{"compound": "inverse spinel NiFe2O4", "space_group": "Imma", "method": "r2SCAN+U", "calculated density [g cm⁻³]": 5.34, "energy relative to competing phases [meV atom⁻¹]": -29, "experiment": "NiFe2O4 (spinel, Fd-3m): density = 5.38 g/cm³ (X-ray density)"}
{"compound": "MgTi3", "space_group": "P6_3/mmc", "method": "r2SCAN", "calculated density [g cm⁻³]": 3.74, "energy relative to competing phases [meV atom⁻¹]": 152, "cohesive energy per atom [eV atom⁻¹]": 3.79, "electronic DOS g(E_F) [per eV per atom]": 0.31}
{"compound": "Pd3Pb2P", "space_group": "Cmc2_1", "method": "r2SCAN", "calculated density [g cm⁻³]": 10.89, "energy relative to competing phases [meV atom⁻¹]": -8, "cohesive energy per atom [eV atom⁻¹]": 3.93, "electronic DOS g(E_F) [per eV per atom]": 0.30}
{"compound": "Mn3Al4", "space_group": "Immm", "method": "r2SCAN", "calculated density [g cm⁻³]": 4.49, "energy relative to competing phases [meV atom⁻¹]": 121, "cohesive energy per atom [eV atom⁻¹]": 3.62, "electronic DOS g(E_F) [per eV per atom]": 0.53}